First-principles data

[ωB97X-D3(BJ)] gaseous MoCp2(NH2)2, name: diamidobis(cyclopentadienyl)molybdenum: E_ZPE = 6.121 eV
[ωB97X-D3(BJ)] gaseous nBu⁺, singlet, rearranged, cation of: butyl radical: E_ZPE = 3.197 eV
[ωB97X-D3(BJ)] gaseous SiH(NsBu2)⁻, doublet, anion of: (di-sec-butylamido)hydridosilicon (remark: more diffuse functions might bind the anion more): E_ZPE = 7.064 eV
[ωB97X-D3(BJ)] gaseous Ru(OAc)3, name: tris(acetato)ruthenium: E_ZPE = 4.279 eV
[ωB97X-D3(BJ)] gaseous CaCl, name: calcium monochloride: E_ZPE = 0.024 eV, harmonic vibrational wavenumber = 387 cm^-1
[ωB97X-D3(BJ)] gaseous VCl3(NMe2)⁻, triplet, anion of: trichloro(dimethylamido)vanadium: E_ZPE = 2.317 eV
[ωB97X-D3(BJ)] gaseous XeF4⁺, doublet, cation of: xenon tetrafluoride: E_ZPE = 0.227 eV, lowest harmonic wavenumber ν̃_min = 138 cm^-1, ω_max (harmonic) = 646 cm^-1
[ωB97X-D3(BJ)] gaseous Si(vinyl)2⁻, doublet, anion of: divinylsilicon: E_ZPE = 2.240 eV
[ωB97X-D3(BJ)] gaseous SnF2Br2, name: dibromodifluorotin: E_ZPE = 0.159 eV, lowest harmonic wavenumber ν̃_min = 70 cm^-1, ω_max (harmonic) = 664 cm^-1
[ωB97X-D3(BJ)] gaseous GaH2(NH3)⁻, singlet, in loosely held pieces, anion of: amminedihydridogallium: E_ZPE = 1.249 eV, lowest harmonic wavenumber ν̃_min = 106 cm^-1, ω_max (harmonic) = 3598 cm^-1
[ωB97X-D3(BJ)] gaseous W(CO)2(PH3)⁺, doublet, cation of: dicarbonyl(phosphine)tungsten (remark: a ground state's spin is unsure): E_ZPE = 1.223 eV
[ωB97X-D3(BJ)] gaseous PdH2, name: palladium dihydride (remark: a species has a lower, rearranged form): E_ZPE = 0.270 eV
[ωB97X-D3(BJ)] gaseous WCl2Br⁺, triplet, cation of: bromodichlorotungsten (remark: a ground state's spin is unsure): E_ZPE = 0.093 eV
[ωB97X-D3(BJ)] gaseous TiPhCl3⁻, doublet, anion of: trichloro(phenyl)titanium: E_ZPE = 2.546 eV
[ωB97X-D3(BJ)] gaseous AlMe(NEt2)⁻, singlet, anion of: (diethylamido)(methyl)aluminium: E_ZPE = 4.714 eV
[ωB97X-D3(BJ)] gaseous Hf(NMe2)2⁻, doublet, anion of: bis(dimethylamido)hafnium (remark: more diffuse functions might bind the anion more; the ion is at best metastable): E_ZPE = 4.392 eV